DFT results

We ran GGA-PBEsol on ordered Cu2CdSn0.5Si0.5SSe3 (Cm) (+2% uniaxial strain along [001]) and found that its cell volume per atom is 22.3 Å³ per atom.
We ran PET-OMat-S (machine-learned potential) on Mn3Fe3Co2Pt2 (P4mm) and found that its B_0 is 176 GPa.
When MgZnO2 (P3m1) is calculated with r2SCAN meta-GGA (remark: doubtful), the orientationally averaged effective hole mass (harmonic average) is 0.860 m_e.
We ran HSE06+BSE on AlGaO3 (C2/c) (+1.6% biaxial strain in the (001) plane) and found that its 589 nm refractive index with excitonic contributions included is 1.904.